Computed values

## orthorhombic ScCuSe₂ (#62)
TPSSh results
computed minimum direct band gap: 1.730 eV

## rhombohedral MgBeZn₂S₄ (#160)
DFT-PBEsol results
wavenumber of the lowest-lying optical phonon at the Brillouin zone centre (negative if imaginary): 56.24 cm^-1
one-third of the trace of the high-frequency dielectric tensor: 5.399
directionally averaged long-wavelength refractive index: 2.324
optical anisotropy Δn (ne − no): -0.009

## cubic Cu (copper) (#225), +1% axial strain in the [110] direction
DFT-PBEsol results
bulk resistivity at room temperature: 2 micro-ohm cm
expt.: unstrained Cu (fcc, Fm-3m): resistivity = 1.7 μΩ cm (bulk)

## orthorhombic MgZn₄S₃Te₂ (#44), +1% axial strain in the [100] direction
DFT-r2SCAN results
E_strain: 0.561 meV atom⁻¹
uniaxial stress σ (positive in tension): 0.752 GPa

## Rh5Cd (P4/mmm), +1.2% uniaxial strain along [110]
DFT-PBEsol results
remark: without LO-TO splitting
top zone-centre optical mode: 238 cm^-1

## orthorhombic In₃AlP₂Sb₂ (#25)
PET-MAD-S 1.6 (machine-learned potential) results
heat of formation: -0.3 eV atom⁻¹

## hexagonal In₂Bi (#194)
DFT-r2SCAN results
wavenumber of the lowest-lying optical phonon at the Brillouin zone centre (negative if imaginary): -29.08 cm^-1

## rhombohedral CdHg₄Zn₃S₈ (#160)
Stillinger-Weber (force field) results
modulus of rigidity (Hill average): 29.77 GPa
Hill Young's modulus EH: 79.58 GPa
c11: 126.8 GPa
c12: 59.61 GPa
c13: 57.34 GPa
c33: 127.6 GPa

## Sr3SbBr3 (Pm-3m)
DFT-HSE06 results
wavenumber of the lowest-lying optical phonon at the Brillouin zone centre (negative if imaginary): 39.74 cm^-1

## tetragonal CdTl₂Cl₂ (#139)
PET-MAD-S 1.6 (machine-learned potential) results
remark: doubtful: the cell is unstable against strain in DFT
c11: 9.55 GPa
c12: 15.23 GPa
c13: 8.26 GPa
c33: 13.52 GPa
c44: -0.90 GPa

## orthorhombic InGa₂AlP₄ (#38)
DFT-PBEsol results
remark: doubtful: two programs disagree under PBEsol
heat of formation: -0.4 eV atom⁻¹

## hexagonal Al₅C₃N (#186), -0.5% axial strain in the [112̄0] direction
DFT-PBEsol results
static dielectric constant ε0: 15

## cubic LiHfRhPb (#216)
DFT-PBEsol results
c44: 80.54 GPa
Voigt-Reuss-Hill Poisson ratio ν_VRH: 0.303
polycrystalline longitudinal elastic wave velocity vl: 4.139 km/s
shear sound speed (polycrystalline): 2.200 km/s
ΘD (elastic): 285.7 K

## trigonal AlSbO₄ (aluminium antimonate) (#152)
DFT (LDA) results
average volume per atom: 14 Å3/atom

## orthorhombic Ta₃V₂W (#65)
PET-MAD-S 1.6 (machine-learned potential) results
K0: 162 GPa

## In2O3 (C2/m)
DFT-r2SCAN results
computed bandgap: 1.2 eV
expt.: In2O3 (Ia-3): band gap = 2.8 eV (indirect)